r²SCAN+D3(BJ)-ATM run on Ag5Nb2S8Zn [#1], dopants close together finished: net μ_spin per cell = 2 μ_B, largest atomic spin magnetic moment = 0.500 μ_B
DFT-LDA run on Ti6Sn2O [Fm-3m], (111) surface, 9.5 Å film finished: WF = 4.12 eV
EAM (force field) run on AlCo [#198] finished: elastic stiffness coefficient c11 = 79.99 GPa, elastic stiffness coefficient c12 = 97.85 GPa, elastic stiffness coefficient c44 = -8.15 GPa
rev-vdW-DF2 run on Br6GeSc6Si2 [#12] finished: average volume per atom = 24.2 A^3/atom
r²SCAN+D3(BJ)-ATM run on Hf3S3Se7Sn2 [#156], sulfur-site chlorine (site 2 of 3), substituted fraction x = 1/9 (remark: doubtful) finished: net μ_spin per cell = 0.473 μ_B, largest atomic spin magnetic moment = 0.081 μ_B
DFT (PBEsol) run on AlAuY [#62] finished: average volume per atom = 20.2 A^3/atom
TM run on Mo4Cr3 [P6/mmm] finished: DOS near EF (about ±0.4 eV) = 0.962 states/eV per atom
r2SCAN meta-GGA run on Ga6AlP7 [Imm2], Se substituting for P (site 4 of 4), 1 in 14 finished: cell length a = 3.862 angstrom, b-axis lattice constant = 27.08 angstrom, cell length c = 5.486 angstrom, mean dopant-site bond length (CN = 4) = 2.538 angstrom, change in average atomic volume = 0.944 %
HISS run on YRh2Zn2 [P4/mbm], (101) surface, 11.2 Å film finished: WF = 3.28 eV
DFT (PBEsol) run on TaNbWMo3 [P21/m], (100) surface, 13.5 Å film finished: surface energy σ = 3.09 J/m²
DFT-LDA run on MoNTa [#129], molybdenum-site nickel, substituted fraction x = 1/8 finished: DOS near EF (about ±0.4 eV) = 0.434 states/eV per atom
DFT (PBEsol) run on Ag6Cu (11-20) surface [#166], thickness t = 5.7 Å finished: DOS near EF (about ±0.2 eV) = 0.353 states/eV per atom